Computed values

CoPt₃ (Pm3̄m, #221), neutral vacant Co site by r²SCAN with the RPA's correction → cobalt vacancy energy E_vac with the random-phase approximation (RPA) correction 1.51 eV
Co₃Ni₂ (R3̄m, #166), neutral vacant Co site by r²SCAN with the RPA's correction → cobalt vacancy energy E_vac with the random-phase approximation (RPA) correction 1.92 eV